DFT results

With HSE06, we obtain for Ag2SiTe3 (P21/c) a calculated band gap of 1.18 eV.